DFT results

With HSE06 on r2SCAN+rVV10 geometries, we obtain for monoclinic (P21/c) Hf0.5Zr0.5O2 with Ce on 12.5% of the cation sites (clamped to the polar phase's (001) plane at -2% biaxial strain, in its own lowest orientation, one quasi-random Hf14Zr14Ce4O64 cell) (remark: not checked against measurements; the monoclinic phase is strongly distorted) a shift of the highest occupied level from its position in the polar Pca2_1 film, using anion alignment of -0.18 eV and a ΔE$_{CBM}$ vs polar Pca21 film (anion alignment) of -0.01 eV. Calculations on Si–N bond cleavage in Si(CH$_3$)(NH$_2$)$_2$-NHSiH$_3$ (SiCN cluster model) by HF with H$_3$PO$_4$ in aqueous solution (microsolvated by 3 additional H2O, c(preassociated etchant) = 1 mol/L, associative path) with ωB97M-V/SMD//B3LYP-D4 (remark: this method missed its lab check; probably overstates the barrier, as another protonated group would leave first; another of the molecules may react from a side branch more easily; ωB97M-V's Si-N barriers are far below those from measured etch rates) yield an activation free energy at 25 °C (largest rise from the reactants or any earlier minimum) of 43.0 kJ/mol and a lg(k/s⁻¹) per bond from Eyring theory at 25 °C and c(preassociated etchant) = 1 mol/L of 5.3.